DFT results

BaMo₂F₈ [Immm], (010)-oriented surface, film thickness 12.5 Å
functional: BEEF-vdW
remark: not the ground state
largest atomic spin magnetic moment: 2.576 μB

Y₃NpH₈ [Pm3̄m]
functional: LDA
remark: not the ground state
polycrystalline Poisson's ratio ν (Hill average): 0.270
vL (polycrystal): 5.013 km s⁻¹
polycrystalline transverse sound velocity: 2.815 km s⁻¹
Debye temperature from elastic constants: 416.9 K

In₃Al₃As₄Sb₂ [P2], Zn-for-In substitution (next to 2 As and 2 Sb), 1 of 6 replaced
functional: vdW-DF3-opt2
calculated largest Eg near the Fermi energy: 0.268 eV
calculated ε(lowest unoccupied) − ε(highest occupied): 0.000 eV

Pt3Cu4 [R3m], (11-20) surface, 6.7 Å film
functional: r2SCAN+D3(BJ)
remark: doubtful: it includes the strain energy of another functional's geometry
surface energy σ: 2.5 J/m^2